CsRbHg2F8 (I-4) was studied in r²SCAN, where its F 2p orbital occupancy per atom equals 5.6 and its normalized first moment of the occupied F 2p projected density of states about the VBM equals -2.38 eV. Within r²SCAN, HfNb2Sb (Cmcm) is found to have an avg. Im ε_inter for λ from 800 to 2500 nm of 40. LiBiMnCl6 (P-31c) was studied in r2SCAN+U+rVV10, where its ab-plane hole mass equals 8.5 m_0 and its hole mass parallel to the c-axis equals 5.6 m_0. Ca3BrCl5 (Cmmm) was studied in r2SCAN+rVV10, where its hole mass parallel to the c-axis equals 3.8 m_0, its effective mass of holes in the a direction equals 4.3 m_0 and its hole effective mass along b equals 10 m_0. Within r²SCAN, Hf3Cu5 (P4/mmm) is found to have a N_5d(EF) of Hf in states/(eV·Hf atom) of 0.69 and a N_3d(EF) of Cu in states/(eV·Cu atom) of 0.072. Within r²SCAN, Ag3F (P2_1/m) is found to have a stiffness coefficient c44 of 25.2 GPa, a stiffness coefficient c55 of 22.3 GPa, a stiffness coefficient c66 of 12.2 GPa, a stiffness coefficient c15 of -9.9 GPa, a stiffness coefficient c25 of -12.8 GPa and a stiffness coefficient c35 of -8.8 GPa. Ta2NbIn (P4/mmm) was studied in r²SCAN, where its avg. Im ε_inter for λ from 800 to 2500 nm equals 30. Ba2NpZrO6 (C2/m) was studied in r²SCAN, where its m*_DOS (electrons) equals 32 m_0, its Nc at 300 K equals 4.5e+21 cm^-3, its separation between the lowest conduction band and the next one of the same spin equals 0.17 eV, its hole effective mass mh* equals 13 m_0, its valence-band density-of-states effective mass equals 16 m_0 and its effective density of states for holes at T = 300 K equals 1.5e+21 cm^-3.